Compound & System & Functional & Ionization potential [eV] \\
\hline
Si3H & 2D slab & r²SCAN & 4.97 \\